N_O in low-density a-InGaZnO₄ (4.75 g/cm³) by HSE06 (relaxed in HSE06) (remark: a learned potential made the glass; not checked against measurements, and a related check on crystals missed) → standard deviation across sites of the reaction energy ΔE for V_O (q = 0) + ½N₂ → filled vacancy (q = -1) at EF = E_CBM 0.63 eV